Simulation summary

At the PBEsol ΔSCF on r2SCAN geometries level, a Mo atom (bonded to 1 H at 1.85 Å and 10 Mo at 2.62 to 3.16 Å; bonded to the added H; 2.0 Å into the electrode from the electrode's outer plane) at interstitial H (3.3 Å into the electrode from the electrode's outer plane) in a stack of Mo(110)/a-Al2O3/Mo(110) MIM structure with 6.2 added oxygen atoms per nm² (remark: atoms' shifts narrowly missed their lab check; one small model of the interface; the stack has a lower, rebuilt form) shows a Mo 3d binding energy shift with respect to the same atom without the defect of -0.06 eV, a Mo 3d ΔBE, initial-state part (with defect minus without, same atom) of -0.04 eV and a final-state contribution to the Mo 3d core-level shift relative to the same atom without the defect of -0.02 eV.

At the PBEsol ΔSCF on HSE06+D3(BJ) geometries level, a Mo atom (bonded to 5 S at 2.36 to 2.37 Å; 2.4 Å from the defect's centre; 2.9 Å into the monolayer MoS2 from the other interface) at an S vacancy (charge +1; spin moment 1 μB; 1.5 Å into the monolayer MoS2 from the interface) in a stack of non-crystalline SiO2 on top of a single MoS2 monolayer (remark: atoms' shifts narrowly missed their lab check; one small model of the interface; the mean of any spin-split line; includes a wider rearrangement of the stack; atoms move off their sites; includes a move of the unpaired electrons, which photoemission may not show) shows a molybdenum 3d binding-energy shift relative to the mean line inside defect-free monolayer MoS2 of 0.17 eV.

At the LAK ΔSCF on r2SCAN geometries level, a Mo atom (bonded to 1 C at 2.20 Å, 1 Si at 2.58 Å and 8 Mo at 2.58 to 3.19 Å; bonded to the added C; in the electrode's outer plane) at C on O's site (1.4 Å outside the electrode's outer plane) in a stack of Mo(110)/a-SiO2/Mo(110) MIM structure with 1.8 added oxygen atoms per nm² (remark: atoms' shifts narrowly missed their lab check; one small model of the interface; the stack has a lower, rebuilt form) shows a Mo 3d binding energy shift with respect to the same atom without the defect of -0.22 eV.